Calculated properties

With DFT (PBEsol), we obtain for Bi on Si's site in zinc-blende GeSi in F-43m (ordered model, charge +1) (remark: from a small supercell, whose images affect the defect strongly) a shortest Bi–Ge distance around Bi (×4) of 2.68 Å and a Bi–Ge bond-stretching force constant (4 nearest Ge neighbours) of 6.7 eV/Å².